Formula	Space group	Case	Theory	Result
CaPd₄In₂Sn	R3̄m, rhombohedral	-	HSEsol	density of states within about 0.4 eV of the Fermi level 0.266 states/eV per atom
MoVS₂Se₂	P6̄m2, hexagonal	neutral selenium antisite on the molybdenum site, 24-atom simulation cell	vdW-DF2	density of states within about 0.4 eV of the Fermi level 0.507 states/eV per atom; spin polarisation near the Fermi level -21.73 %; net spin moment of the cell 2.998 μB; largest spin moment on one atom 0.855 μB